DFT results

- a single Mo adatom on Ru(0001) with Co in a quarter of its top layer: RPBE (remark: the same calculation in r2SCAN+rVV10 missed its lab check on metal adatoms; the added element's arrangement is assumed) adsorption energy from the free atom (negative if bound) -4.817 eV